r2SCAN run on Sc3SeTe in P2_1/m finished: elastic stiffness constant C46 = -1.7 GPa
r2SCAN run on GdO4Pu in I4_1/amd finished: net spin moment = 1.7 μB per atom
r2SCAN run on Cu4S4Sc in I-42m finished: d_NN(Cu–S) = 2.27 angstrom, d_NN(Sc–S) = 2.40 angstrom
r2SCAN run on In2MnO8Sb in Cmmm, Mössbauer signal from 121Sb nuclei finished: chemical isomer shift of antimony with respect to InSb = 7.82 mm/s, Sb quadrupole coupling constant = -5.32 mm/s, electric field gradient (EFG) V_zz at antimony nuclei = 12.1 ×10²¹ V/m², asymmetry parameter η of the Sb EFG tensor = 0.71